DFT results

HSE06 gives a Ga vacancy near the interface of pseudomorphic Al0.25Ga0.75N on GaN(0001) (1.0 Å into the Al0.25Ga0.75N from interface 2, the N face, (000-1), of GaN against Al0.25Ga0.75N, at a site bonded to 4 N) (remark: one site in one model; shallow levels aren't counted; the defect moves or rebonds away from this site) a preferred charge state in the p-type limit (Fermi level at the GaN VBM) of 4 e and a thermodynamically stable charge state at EF = E_CBM in GaN of -3 e. HISS predicts that the N_O substitutional defect near the Al2O3/GaN(0001) interface (2.7 Å into amorphous Al2O3 from interface 1 (Ga face, (0001), of GaN), site bonded to 3 Al) (remark: one site in one model; shallow levels aren't counted; includes a wider rearrangement of the stack) has a preferred charge state in the p-type limit (Fermi level at the GaN VBM) of 1 e and a thermodynamically stable charge state at EF = E_CBM in GaN of -1 e. TASK gives an Al vacancy in the interfacial region of pseudomorphic Al0.5Ga0.5N on GaN(0001) (d = 4.1 Å from interface 1 into Al0.5Ga0.5N, the Ga face (0001) of GaN against Al0.5Ga0.5N, 4-fold N coordination) (remark: one site in one model; shallow levels aren't counted; the defect moves or rebonds away from this site) a preferred charge state in the p-type limit (Fermi level at the GaN VBM) of 3 e and a thermodynamically stable charge state at EF = E_CBM in GaN of -3 e. r²SCAN gives a near-interface Ga dangling bond (3 × N back bonds) with SH added, SiO2 on polar GaN faces (0.6 Å from the SiO2/Ga-face GaN(0001) interface (interface 1), on the GaN side) (remark: one site in one model; shallow levels aren't counted; a lower structure may be missing; the passivant also bonds to other atoms; a nearby site is lower; a lower state of another sort isn't counted; its depth differs with its charge) a preferred charge state in the p-type limit (Fermi level at the GaN VBM) of 2 e and a thermodynamically stable charge state at EF = E_CBM in GaN of 0.00 e. HISS gives Si on Ga's site with added H near the interface of Si3N4 on the polar faces of GaN (3.3 Å from the Si3N4/Ga-face GaN(0001) interface (interface 1), on the GaN side) (remark: one site in one model; shallow levels aren't counted; the passivant doesn't stay bonded at the defect; its depth differs with its charge) a preferred charge state in the p-type limit (Fermi level at the GaN VBM) of 2 e and a thermodynamically stable charge state at EF = E_CBM in GaN of 0.00 e.